DFT results

orthorhombic MnCoFe6 (Pmm2, orthorhombic), P = 12 GPa | DFT-PBEsol | volume 9.6 Å3/atom
orthorhombic TiVO4 (Cmmm, orthorhombic), under uniaxial strain of +4.5% in the [001] direction, other dimensions fixed | optB88-vdW | net spin moment 0.17 Bohr magnetons per atom
cubic MgIr2O4 (Fd-3m, cubic) | DFT-PBE | volume 12.0 Å3/atom
Nb2ZrMoO8 (Pmm2) | DFT-PBEsol | average DOS within approximately ±0.4 eV of the Fermi level 0.827 states/eV per atom